First-principles data

DFT-r2SCAN gives intermetallic LaRh$_6$Sn$_4$ (P$\bar{6}$m2) a lattice parameter along the a axis of 7.568 Å and a unit cell dimension c of 4.091 Å. DFT-PBEsol predicts that a neutral Ni vacancy (4-fold site) in Ca2NbNi3As4 (P-4m2) (30-atom cell) has a density of electronic states g(E) within roughly 0.4 eV on either side of the Fermi level of 0.491 states/eV per atom. DFT-PBEsol predicts that the (10$\bar{1}$0) surface plane of hafnium palladium silicide (HfPdSi) (P$\bar{6}$2m) (film thickness 18.9 Å) has a computed VBM–CBM gap of 0.0 eV. AK13 gives Mg$_5$SSe$_4$ (I$\bar{4}$) a harmonic average of the effective mass of holes over crystal directions of 0.960 m₀.